Formula, Space group, Functional, Remark, Result
C16H8F4N2, C2/c, r2SCAN+rVV10 shifted to the HSE06 gap, -, real part of the refractive index at 589 nm with the electric field 28° off the a axis 1.59; refractive index n_b at 589 nm 1.93; n(589 nm) at 36° from c 2.15
HfCoBN, P4/nmm, DFT-r2SCAN, -, bulk elastic modulus 276 GPa
Li₂CrCl₄, C2/m, DFT-HSE06, -, calculated energy band gap 3.27 eV
Li₄Sn₃O₈, R3̄m, DFT-r2SCAN, -, ΔE_hull 56 meV/atom; energy of cohesion 4.55 eV/atom; ρ 5.00 g/cm^3; formation energy E_f calculated with spin–orbit coupling (SOC) -1.962 eV/atom
MnPd₁₅Sn₄, P4/mmm, DFT-r2SCAN, -, resistivity–mean free path product along the worst axis 47.3 ×10⁻¹⁶ Ω m²; spin polarization P of the electric current 10 %
AgIn₅S₈, C2, r2SCAN+rVV10, -, Bader partial charge averaged over Ag sites 0.39 e; Bader partial charge averaged over In sites 1.32 e; Bader partial charge averaged over S sites -0.87 e
Ba2Zn4Ge3Si, P-4m2, DFT-r2SCAN, -, shear modulus G 39.1 GPa; E-modulus 97.0 GPa; Poisson's ratio ν 0.24; ρ 6.10 g/cm^3; hydrostatic bulk modulus 62.0 GPa; elastic anisotropy index Aᵁ 0.31
C₁₆H₁₃BBrNO₂, P2₁, r2SCAN+rVV10, -, Bader partial charge averaged over C sites 0.06 e; Bader partial charge averaged over H sites 0.06 e; Bader partial charge averaged over B sites 2.28 e; Bader partial charge averaged over O sites -1.33 e; Bader partial charge averaged over N sites -1.29 e; Bader partial charge averaged over Br sites -0.11 e
BiTiRuO₆, P312, DFT-r2SCAN, -, maximum local spin magnetic moment μ_spin within a sphere 1.54 μ_B
YRhIn₄Ga, P4/mmm, DFT-r2SCAN, -, average Bader volume of Y 16.5 Å3; average Bader volume of Rh 21.1 Å3; average Bader volume of In 23.0 Å3; average Bader volume of Ga 23.8 Å3
In₈Te₁₂S₃, C2/c, DFT-HSE06, -, calculated minimum direct band gap 1.64 eV; calculated electronic band gap E_g with SOC included 1.55 eV; calculated minimum direct band gap with spin-orbit coupling 1.57 eV
Al₃BC₃, P6₃/mmc, DFT-r2SCAN, -, elastic constant C11 309 GPa; elastic constant C12 112 GPa; elastic constant C13 61.9 GPa; elastic constant C33 344 GPa; elastic constant C44 25.0 GPa
W₃Ru₃Ir₂, Pmmm, DFT-r2SCAN, -, bare conduction-electron plasma energy E_p 5.86 eV; lowest bare plasma energy over all polarisations 5.23 eV; fraction of incident sunlight absorbed by an opaque specimen 32 %; T_lum (film thickness 10 nm) 11 %; width of the hyperbolic region 0.00 eV; mean imaginary part of the interband dielectric function from 800 to 2500 nm 63
Sn₄BiSb, Pmmm, r2SCAN+rVV10, -, resistivity–mean free path product along the worst axis 8.91 ×10⁻¹⁶ Ω m²
Ta₃Pt₅, P4/mmm, DFT-r2SCAN, -, Ta 5d PDOS per atom integrated over occupied states 3.8; mean energy of the filled tantalum 5d states measured from the Fermi level -3.50 eV; Pt 5d PDOS per atom integrated over occupied states 8.8; mean energy of the filled platinum 5d states measured from the Fermi level -4.12 eV
Rb3NpF7, Cm, DFT-HSE06, -, calculated minimum direct band gap 4.26 eV
ScZrPd₂Zn₂, P3̄m1, DFT-r2SCAN, -, DOS at E_F 0.61 per eV per atom
Zn2Al2S5, P21, DFT-r2SCAN, -, E(VB) − E(VB−1) 0.02 eV
Cs2SF6, P-3m1, DFT-r2SCAN, -, minimum sulfur–fluorine bond distance d_min 1.87 Å; minimum cesium–fluorine bond distance d_min 3.13 Å
BaCaSn2O6, Pmn21, r2SCAN shifted to the HSE06 gap, -, "n (E ∥ a, λ = 589 nm) 2.01; refractive index n_b at 589 nm 2.02; index of refraction for c-polarized light (589 nm) 2.02"
Ga₂Al₃O₈, C2/m, DFT-r2SCAN, -, O 2p PDOS per atom integrated over occupied states 5.0; mean energy of the filled oxygen 2p states measured from the Fermi level -2.86 eV
Gd₂YMg₃Pd₂Au, Amm2, DFT-r2SCAN, -, 5d-projected local density of states at the Fermi level per eV per gadolinium atom 1.23; 4f-projected local density of states at the Fermi level per eV per gadolinium atom 0.058; 4d-projected local density of states at the Fermi level per eV per yttrium atom 1.22; 4d-projected local density of states at the Fermi level per eV per palladium atom 0.12; 5d-projected local density of states at the Fermi level per eV per gold atom 0.064
ScAgSn2, P4/mmm, DFT-r2SCAN, -, bulk elastic modulus 76 GPa
Y₆Te₃Se₂, R3̄m, r2SCAN+rVV10, "metallic, and in good metals electrons carry most of the heat", Pugh ratio (K/G) 2.00; v_l 4.41 km/s; shear wave velocity 2.42 km/s; average sound velocity 2.69 km/s; Debye temperature θ_D 265 K; lower limit of lattice thermal conductivity 0.56 W/mK